{"formula": "Sc3Zn3N", "sg": "Fd-3m", "xc": "linear response in r2SCAN", "electron-phonon coupling λ": 0.27}
{"formula": "Ca2Si2Sb3P", "sg": "C2, monoclinic", "case": "(001)-oriented surface", "xc": "r2SCAN meta-GGA", "remark": "may be polar", "surface energy [J/m2]": 0.56}
{"formula": "Mg5O2(AsO4)2", "sg": "P-1, triclinic", "xc": "r2SCAN+U", "formation energy [eV/atom]": -2.41}
{"formula": "BeCdGe2P4", "sg": "I-4", "xc": "r2SCAN+rVV10", "bulk modulus [GPa]": 84}
{"formula": "Ag2BeGeTe4", "sg": "I-4", "xc": "HSE06+D3", "calculated band gap [eV]": 1.12}
{"formula": "Ca3Tl4", "sg": "R-3, rhombohedral", "xc": "r2SCAN meta-GGA", "formation energy [eV/atom]": -0.45}
{"formula": "tetragonal hafnium fluoride", "xc": "r2SCAN0", "electronic permittivity": 2.43, "lowest optical vibration at Γ [cm⁻¹]": 63, "highest vibration at Γ, with the longitudinal shift [cm⁻¹]": 662}
{"formula": "Ba2Ir3O8", "sg": "C2/m, monoclinic", "xc": "r2SCAN with the gap of HSE06, with independent particles", "film's extinction coefficient k at 248 nm": 0.66, "film's refractive index n at 248 nm": 2.27}
{"formula": "Ag2HgGeTeSe3", "sg": "Cm", "xc": "r2SCAN+rVV10", "formation energy [eV/atom]": -0.18}
{"formula": "AcPtAl", "sg": "P213", "xc": "r2SCAN meta-GGA", "magnetic moment [μB/atom]": 0.00}
{"formula": "β-Nb2N", "sg": "P-31m", "xc": "DFT (PBEsol)", "magnetic moment [μB/atom]": 0.00}
{"formula": "Tl2V3O8", "sg": "P4bm, tetragonal", "xc": "r2SCAN+U", "remark": "the magnetic order is undecided", "largest atomic moment [μB]": 0.66, "magnetisation [T]": 0.05, "lead of parallel spins over the best other order [meV per magnetic atom]": 0.0}